First-principles data

[r2SCAN meta-GGA] Ti4VGe3(0001) surface (space group P-31m): work function Φ = 3.44 eV
[r2SCAN meta-GGA] U2Pt3Al(0 0 1) surface (space group C2/m): work function Φ = 3.56 eV
[r2SCAN meta-GGA] Ta2NbB2(1 0 0) surface (space group P4/mbm): work function Φ = 4.12 eV
[r2SCAN meta-GGA] CaAu3Sn2 (space group Pnma), (301) surface: work function Φ = 4.19 eV